crystal & symmetry & system & functional & near-Fermi-level density of states (DOS, window half-width ≈ 0.4 eV) [states/eV per atom] \\
\hline
La2SbTe3 & P4/nmm & P substituting for Te (site 1 of 3), 4.17% P & r2SCAN meta-GGA & 0.187 \\